## BN* → B* + N* dissociation on Si-terminated RhSi(011) (MnP type, axes b < a < c)
rev-vdW-DF2 results
remark: not checked against measurements
surface reaction energy ΔE, each adsorbate in its own cell: 2.08 eV